Computed values

| Crystal | Symmetry | System | Method | Remark | Result |
|---|---|---|---|---|---|
| ordered Cd$_{0.5}$Zn$_{0.5}$O | Pna2$_1$ | (1 0 0) facet, outermost layer CdZnO, subsurface O | r²SCAN | - | Δz of surface Zn (positive away from the slab center) -0.42 Å; Δz of surface Cd (positive away from the slab center) -0.20 Å; Δz of surface O (positive away from the slab center) -0.05 Å |
| chalcopyrite CuInS$_2$ | I$\bar{4}$2d | neutral In vacancy, In-rich | r²SCAN | - | unrelaxed formation energy E$_f$ 3.58 eV |
| rutile (TiO$_2$) | - | Al at an interstitial site | DD-RSH-CAM | - | zero-phonon transition energy for hole capture by the q = +2 defect 3.12 eV; structural relaxation energy after a defect of charge +2 captures a hole 1.02 eV; average phonon energy for hole capture in charge state +2 83 meV; Huang–Rhys factor S (lower bound, hole capture, q = +2) 12.2; classical hole capture barrier (q = +2) 1.08 eV; luminescence band maximum for radiative capture of a hole by the defect with charge +2 2.10 eV |
| HfO2 | Pca21 | Si on Hf's site next to interstitial O | PBE0 | some electrons of Si_Hf–O_i(-4) may be the host's own | binding energy of the complex (isolated defects minus complex) for $\mathrm{Si_{Hf}}^{2-}$ + $\mathrm{O_{i}}^{2-}$ → ($\mathrm{Si_{Hf}}$–$\mathrm{O_{i}}$)$^{4-}$ 0.30 eV |